[PET-OMAD-S (machine-learned potential)] MoPt₂ (Immm, orthorhombic), +2.4% biaxial strain parallel to (001), zero out-of-plane strain: energy relative to the unstrained cell = 32.99 meV/atom, mean in-plane stress, positive in tension = 14.02 GPa
[SevenNet-0 (machine-learned potential)] FeNi₂O₄ (Fd-3m, cubic), -1.5% biaxial strain parallel to (001): energy relative to the unstrained cell = 1.831 meV/atom, mean in-plane stress, positive in tension = -1.923 GPa
[MACE-MPA-0 (machine-learned potential)] BaSrTi2O6 (I4mm), +1.2% biaxial strain in the (001) plane: energy relative to the unstrained cell = 3.139 meV/atom, mean in-plane stress, positive in tension = 3.265 GPa
[CHGNet 0.3.0 (machine-learned potential)] Al₂BiLaO₆ (I-42m, tetragonal), -0.75% biaxial strain parallel to (001): energy relative to the unstrained cell = 1.184 meV/atom, mean in-plane stress, positive in tension = -2.283 GPa
[MACE-MPA-0 (machine-learned potential)] B₁₂C₂Ga (R-3m, rhombohedral), under uniaxial strain of +1.2% in the [0001] direction: energy relative to the unstrained cell = 1.446 meV/atom, uniaxial stress, positive in tension = 4.878 GPa
[PET-OMAD-S (machine-learned potential)] Al₆MoTi (P4/mmm, tetragonal), -3.6% biaxial strain parallel to (001), zero out-of-plane strain: energy relative to the unstrained cell = 41.20 meV/atom, mean in-plane stress, positive in tension = -13.39 GPa
[DFT-PBE] AlAsInP (P3m1, trigonal), -2.4% biaxial strain parallel to (0001): energy relative to the unstrained cell = 12.84 meV/atom, mean in-plane stress, positive in tension = -3.547 GPa
[DFT-PBEsol] wurtzite beryllium telluride (P6₃mc, hexagonal), -0.75% biaxial strain parallel to (0001): energy relative to the unstrained cell = 1.155 meV/atom, mean in-plane stress, positive in tension = -1.136 GPa